Simulation summary

Crystal, Symmetry, System, Method, Remark, Result
the reaction CHCHCCHCHC* → CCHCHC* + C2H2* on W(110), -, -, harmonic transition-state theory on optB88-vdW//rev-vdW-DF2, the same calculation in rev-vdW-DF2 missed its lab check on barriers, log10 of the forward rate constant in s⁻¹ at 200 °C 9.1; log10 of the forward rate constant in s⁻¹ at 300 °C 9.8; log10 of the forward rate constant in s⁻¹ at 400 °C 10.3; log10 of the reverse reaction rate per site in s⁻¹ at unit coverages and 300 °C -0.5
rutile TiO2 with 2 La for Ti and 1 O vacancy in 8 formula units, -, "lowest arrangement found, (001) film at 0% biaxial strain, space group P1, the ideal rutile cell's axes a ≤ b", LDA, not checked against measurements; the rutile cell is partly reconstructed, lattice parameter along the a axis 4.974 Å; unit cell parameter b 5.042 Å; c lattice parameter 3.060 Å; cell volume per formula unit 37.31 Å³; maximum angular distortion of the unit cell from 90° 12.3 deg
InGaZnO4:Zr (R3m) at a doping concentration of 7.7×10²⁰ cm⁻³ (6.25% of In replaced), -, "crystal with separate Ga and Zn layers, neutral dopants in a periodic supercell, undoped r2SCAN lattice parameters, without SOC", TASK on r2SCAN geometries, not checked against measurements, mean energy of the lowest Zr d level in the conduction band (above the valence band edge) 4.89 eV; bottom of the lowest Zr d level in the conduction band (above the valence band edge) 4.78 eV; top of the lowest Zr d level in the conduction band (above the valence band edge) 5.07 eV; filling of the lowest Zr d level in the conduction band 0.0 %; share on Zr of the lowest Zr d level in the conduction band 60 %
polar dissociation of an isolated SiHCl2I molecule to SiCl2I⁺ and H⁻ by electron impact, -, -, r2SCAN-D4//ωB97X-D3(BJ), not checked against measurements, thermochemical reaction threshold ΔE(0 K) 10.57 eV
a (110) superlattice of perovskite SrTiO3 and CaTiO3, -, "1 and 1 cation planes in turn, stress-free, space group P42mc, pseudocubic axes a ≤ b", r2SCAN+rVV10, "not checked against measurements; the cell is polar, so this may be a frozen ferroelectric's response; omits the quantum motion that keeps real SrTiO3 non-polar", polarization P from ionic displacements and formal charges 25.2 μC/cm2
diamond cubic silicon, -, "H_i-Ag_Si, charge -1, spin 1/2, about Cs symmetry, nucleus: Ag with 1 H at 1.76 Å and 4 Si at 2.36 to 2.79 Å, part of the defect, 2.45 Å from the atom with the most spin", r2SCAN on HSE06 geometries, "transition-metal guests' couplings missed their lab check; not fully relaxed; the orbital term is left out, and may be large", anisotropic ¹⁰⁷Ag hyperfine constant b (A∥ = a + 2b) -16.3 MHz
RhSi, Pnma, Ge on Rh's site, RPBE, not checked against measurements, "ΔEf relative to the most stable Ge site (Rh-rich limit set by E_f = 0 for a native defect) 5.42 eV; ΔEf relative to the most stable Ge site (Si-rich limit set by E_f = 0 for a native defect) 0.00 eV; formation energy relative to the most stable Ge site, at the midpoint of the chemical potential range 2.59 eV"
"monoclinic (P21/c) ZrO2 with La on 6.25% of the cation sites, Ce on 3.12% of the cation sites and compensating vacancies on 1.56% of the O sites", -, "stress-free, one quasi-random Zr29La2CeO63 cell", r2SCAN, not checked against measurements, direction-averaged optical permittivity 4.90
polar o-Hf0.5Zr0.5O2 with 3.12% of the cations replaced by Ca and 1.56% of the O sites left vacant as compensation, -, "(001) film, equibiaxial strain -3%, one SQS realization, cell contents Zr16Hf15CaO63", r2SCAN+rVV10, -, "unit-cell volume per cation site 32.36 Å³; average anion off-centring along the polar direction, relative to the fluorite sites 0.295 Å; mean biaxial stress (tension positive) -15.0 GPa"
wurtzite ZnO with Li on 25% of the cation sites and Ga on 25% of the cation sites, -, "stress-free, one quasi-random Zn24Li12Ga12O48 cell, single domain", LDA, the same calculation in r2SCAN+rVV10 missed its lab check, "d33 12.8 pm/V; d31 -6.2 pm/V; d15 -13.8 pm/V; d33,f piezo coefficient of a clamped thin film (c-axis direction) 7.19 pm/V"
adlayer of NH on the Si-terminated (110) surface of Mo3Si, -, in-plane cell area 1.35 nm², rev-vdW-DF2, not checked against measurements, "mean reaction energy per adsorbate for forming the adlayer from NH3(g) and H2(g), at 0.7 nm⁻² -0.38 eV; mean reaction energy per adsorbate for forming the adlayer from NH3(g) and H2(g), at 3.0 nm⁻² -0.44 eV; mean reaction energy per adsorbate for forming the adlayer from NH3(g) and H2(g), at 5.9 nm⁻² -0.45 eV; mean reaction energy per adsorbate for forming the adlayer from NH3(g) and H2(g), at 8.9 nm⁻² -0.36 eV"
aqueous [WOF4(H2O)], -, "distorted octahedral, singlet", B3LYP-D4/C-PCM with no outer waters, -, d(O–H) of the most positively charged hydrogen 0.973 Å; zero-point energy (ZPE) 95.4 kJ mol⁻¹; W coordination number 6
Ru, P63/mmc, "free-standing 0.41 nm thick (11-20) film, 3 atomic layers", r2SCAN, "magnetic here, unlike the bulk, perhaps spuriously; functionals differ widely on its moments", maximum atomic magnetic moment 0.33 Bohr magnetons; minimum local magnetic moment (negative if antiparallel to the largest) -0.33 Bohr magnetons; net magnetic moment per 6-atom cell (sum of atomic moments) 0.00 Bohr magnetons
beta-Si3N4, P63/m, "O on N's site next to a vacancy of N, charge -1, spin 1/2, on the N site with 3 Si at a mean 1.73 Å and the N site with 3 Si at a mean 1.74 Å, about Cs symmetry, nucleus: N with 3 Si at 1.72 to 1.90 Å, 1.9 Å from the atom with the most spin, mean of 2 alike", HSE06, -, ¹⁴N HFC principal value Aii (lowest in magnitude) 2.15 MHz; intermediate-magnitude principal value of the ¹⁴N hyperfine tensor 2.42 MHz; principal ¹⁴N hyperfine coupling constant of largest magnitude 7.69 MHz; core-polarization contribution to the ¹⁴N isotropic hyperfine coupling constant -1.50 MHz
Zn diffusion along the Σ5 (210)[001] symmetric tilt grain boundary in fcc Al, -, -, r2SCAN, this method missed its lab check, "energy of substitutional Zn relative to the lowest-energy Zn configuration there 0.00 eV; relative energy of the substitutional Zn–vacancy pair on Al sites, referenced to the most stable Zn state there 0.41 eV; relative energy of the Zn interstitial or interstitialcy, referenced to the most stable Zn state there 0.08 eV"
reaction Ti(N(CH3)2)4(g) + Al(CH3)3(g) → TiAl(s) + 4 HCN(g) + 1/2 H2(g) + 7 CH4(g), -, -, r2SCAN+rVV10//rev-vdW-DF2, "this method missed its lab check, putting depositions too far uphill", "reaction energy (electronic) 4.57 eV; ΔG_rxn (200 °C, each gas at 1 bar) -2.19 eV; ΔG_rxn (300 °C, each gas at 1 bar) -3.44 eV; ΔG_rxn (400 °C, each gas at 1 bar) -4.68 eV"